First-principles data

SevenNet-l3i5 (machine-learned potential) gives InGaPSb(11-20) surface (space group P3m1) (d_slab = 8.5 Å) a specific surface energy of 0.21 J m-2.
DFT-PBE predicts that Al substituting for Pt (site 2 of 3) in PdPtTe2 (space group Pm) (25% Al) has an a-axis lattice constant of 7.105 Å, a b-axis lattice constant of 7.625 Å, a lattice constant c of 7.394 Å, a ⟨dNN⟩ (dopant site, 4-fold coordination) of 2.736 Å and a relative change in volume per atom of 1.054 %.